Computed values

We ran PET-OMat-S (machine-learned potential) on a Sb-for-Pb substitution in La$_5$Pb$_3$S (#193) (on 1 of 12 sublattice sites) and found that its substitution energy is -1.10 eV.